Relaxed structures from a DFT study of the reaction Al(CH3)3* → Al(CH3)2* + CH3* on Al/Rh-terminated RhAl(110) precovered with 5.9 Cl per nm²

They can include metastable forms and reference structures, such as a clean host or a free molecule. Learned potentials proposed many of the starting structures, and made any amorphous part.

A slab (Al32Cl6Rh32), relaxed in rev-vdW-DF2 with the first 32 atoms held:
70
Lattice="10.3569 0 0 -3.4523 9.7646 0 0 0 25" pbc="T T F"
Rh 0.863 1.221 6
Al 3.452 1.221 6
Rh 6.042 1.221 6
Al 8.631 1.221 6
Al 0 3.662 6
Rh 2.589 3.662 6
Al 5.178 3.662 6
Rh 7.768 3.662 6
Rh -0.863 6.103 6
Al 1.726 6.103 6
Rh 4.315 6.103 6
Al 6.905 6.103 6
Al -1.726 8.544 6
Rh 0.863 8.544 6
Al 3.452 8.544 6
Rh 6.042 8.544 6
Al 0 0 8.114
Rh 2.589 0 8.114
Al 5.178 0 8.114
Rh 7.768 0 8.114
Rh -0.863 2.441 8.114
Al 1.726 2.441 8.114
Rh 4.315 2.441 8.114
Al 6.905 2.441 8.114
Al -1.726 4.882 8.114
Rh 0.863 4.882 8.114
Al 3.452 4.882 8.114
Rh 6.042 4.882 8.114
Rh -2.589 7.324 8.114
Al 0 7.324 8.114
Rh 2.589 7.324 8.114
Al 5.179 7.324 8.114
Rh 0.872 1.222 10.193
Al 3.46 1.212 10.209
Rh 6.049 1.215 10.214
Al 8.635 1.229 10.224
Rh 7.773 3.649 10.188
Al 0.018 3.668 10.227
Rh 2.589 3.664 10.203
Al 5.171 3.652 10.236
Rh -0.873 6.118 10.193
Al 1.733 6.112 10.209
Rh 4.327 6.098 10.226
Al 6.894 6.089 10.238
Al -1.735 8.541 10.239
Rh 0.868 8.537 10.218
Rh 6.031 8.536 10.206
Al 3.465 8.537 10.255
Rh 7.877 0.013 12.246
Rh 2.551 0.053 12.219
Rh 4.287 2.399 12.197
Rh -0.865 2.51 12.224
Rh 6.106 4.774 12.246
Rh 0.921 4.909 12.201
Rh 2.627 7.258 12.239
Rh -2.553 7.232 12.256
Al -3.406 9.743 12.339
Al -1.709 4.87 12.354
Al 3.475 4.869 12.445
Al -0.065 7.36 12.413
Al 1.806 9.701 12.376
Al 6.91 2.424 12.484
Al 1.727 2.455 12.474
Al 5.153 7.352 12.515
Cl 4.029 0.418 14.275
Cl 1.09 6.674 14.297
Cl 7.335 1.242 14.416
Cl 0.527 2.442 14.431
Cl 4.629 4.536 14.392
Cl 6.514 7.538 14.404
